1. amorphous form of InGaZnO$_4$, quenched sample no. 1, free of defects: r2SCAN ΔSCF (remark: such values missed their lab check; a learned potential made the glass) change in mean BE(O 1s) − mean BE(In 3d) vs. crystalline In$_2$O$_3$ 0.11 eV, change in the average O 1s − Ga 2p binding energy difference relative to crystalline β-Ga$_2$O$_3$ -0.29 eV, change in mean BE(O 1s) − mean BE(Zn 2p) vs. crystalline ZnO -0.28 eV